Simulation summary

Task: estimate the HISS result for missing O atom with Cl added, near the boundary of amorphous HfO2 on amorphous In2O3 (6.5 Å into the amorphous In2O3 from interface 1) (remark: one site in one model; shallow levels aren't counted).
Answer: charge state stable throughout the band gap of amorphous In2O3 1 e